First-principles data

| Formula | Symmetry | Method | Remark | Result |
|---|---|---|---|---|
| Bi1 Ga1 O3 | Pcca, No. 54 | an estimate of the branch point (r2SCAN) | - | EBP − E_VBM 1.73 eV |
| P2_1/c Mg3P2O8(011)/R-3c InF3(01-12) interface | - | r2SCAN+rVV10 | - | ideal work of separation (W_sep) 1.16 J/m2; shortest distance across the interface 1.90 Å; interface dipole Δ 1.07 eV |
| Pm-3n Nb3Au(100) on P4/mmm FePt(001) | - | r2SCAN+rVV10 | - | ideal work of separation (W_sep) 4.76 J/m2; shortest distance across the interface 2.69 Å; contact potential difference Φ(Nb3Au) − Φ(FePt) -0.780 eV |
| Ccce AuSn4(001) on P63/mmc Co(0001) | - | r2SCAN+rVV10 | - | ideal work of separation (W_sep) 2.30 J/m2; shortest distance across the interface 2.57 Å; contact potential difference Φ(AuSn4) − Φ(Co) -0.690 eV |
| KSb0.5Ta0.5O3/SrTiO3 interface (substrate: CaZr0.75Ti0.25O3(001)) | - | a dielectric-dependent hybrid with spin–orbit coupling | - | valence band discontinuity ΔEv (positive if higher in KSb0.5Ta0.5O3) -0.865 eV; computed bandgap of KSb0.5Ta0.5O3 5.15 eV; computed bandgap of SrTiO3 3.41 eV |
| Pnma SrZnO2(001)/Pnma SrY2O4(100) interface, coincidence cell 2 | - | r2SCAN+rVV10 | - | ideal work of separation (W_sep) 0.876 J/m2; shortest distance across the interface 1.96 Å; interface dipole Δ 1.06 eV |
| P6_3/mmc Ti(10-11)/I4_1/amd ThSiO4(110) interface | - | r2SCAN+rVV10 | - | shortest distance across the interface 1.95 Å; interface dipole Δ 0.631 eV |
| zincblende Sn0.5Ge0.5 | - | r2SCAN | - | magnetization M 0.00 μB/atom |
| Fm-3m HfN(100) on C2/m AlNbO4(110) | - | r2SCAN+rVV10 | - | shortest distance across the interface 2.16 Å; interface dipole Δ -1.44 eV |
| P4/mmm TiAl(110) contact on Pm-3m K3OI(100) | - | r2SCAN+rVV10 with HSE06 band edges | this method failed a lab check: a barrier's change between two metals on one substrate | n-type Schottky barrier height -0.168 eV; p-type Schottky barrier height 2.52 eV |
| HfTi–SiO2 interface | - | r2SCAN with HSE06 band edges | a learned potential made the glass; doubtful | p-type Schottky barrier height 5.54 eV |
| Fddd Ag2SO4(011)/P4mm BaTiO3(110) interface | - | r2SCAN+rVV10 | - | ideal work of separation (W_sep) 1.29 J/m2; shortest distance across the interface 2.33 Å; interface dipole Δ -0.358 eV |
| Fm-3m TiC(100) on R-3m Ca2PI(10-14) | - | r2SCAN+rVV10 | this method failed a lab check: work of separation | ideal work of separation (W_sep) 0.937 J/m2 |
| Fm-3m ZrC(100)/Cmcm ZrGe2(010) interface | - | r2SCAN+rVV10 | - | ideal work of separation (W_sep) 2.37 J/m2; shortest distance across the interface 1.98 Å; contact potential difference Φ(ZrC) − Φ(ZrGe2) 0.359 eV |
| Mo(110) in contact with Hf-ended SrHfO3(101) (orthorhombic perovskite type) | - | r2SCAN+rVV10 with HSE06 band edges | - | n-type Schottky barrier height 1.99 eV |
| Fm-3m NiO(100) with a Fm-3m LaP(100) overlayer | - | r2SCAN+rVV10 with HSE06 band edges | - | valence band discontinuity ΔEv (positive if higher in LaP) 2.17 eV; conduction band discontinuity ΔEc (positive if higher in LaP) -2.38 eV |